Computed values

crystal & symmetry & functional & frequency of the lowest Γ-point optical mode (negative values denote imaginary frequencies) [cm^-1] \\
\hline
LiSc$_{2}$TaO$_{6}$ & R3 & HSE06 & 156.7 \\